Q: What does DFT (PBEsol) give for AgHg2AlS4 (Ama2)?
A: The E_form is -0.41 eV per atom.

Q: What does optPBE-vdW give for Ag3Cu7 (P4/mmm) (remark: doubtful: it includes the strain energy of another functional's geometry)?
A: The E_form is 0.06 eV per atom.

Q: What does hybrid DFT (HSE06) give for Sr2NiH5 (I4mm) (remark: doubtful: it includes the strain energy of another functional's geometry)?
A: The E_form is -0.48 eV per atom.

Task: estimate the DFT (r2SCAN) result for YScIrNi (F-43m).
Answer: E_form -0.70 eV per atom

Q: What does r2SCAN+rVV10 give for RhCoRu2Ni2 (Cm) (remark: doubtful: it includes the strain energy of another functional's geometry)?
A: The E_form is 0.14 eV per atom.

Task: estimate the DFT (r2SCAN) result for LaHfSbO6 (P312).
Answer: E_form -3.05 eV per atom

Q: What does hybrid DFT (HSE06) give for CoNi4 (I4/m) (remark: doubtful: it includes the strain energy of another functional's geometry)?
A: The E_form is -0.10 eV per atom.

Q: What does hybrid DFT (HSE06) give for La2Sc3 (R-3m) (remark: doubtful: it includes the strain energy of another functional's geometry)?
A: The E_form is 0.11 eV per atom.